Zn2Mg2SeTe3 in R3m, at the lattice parameters of Cd2Mg2SeTe3 / DD-RSH-CAM / calculated energy band gap 2.5 eV
Nb2RuAl3 in P63/mmc / PBEsol / B_0 178 GPa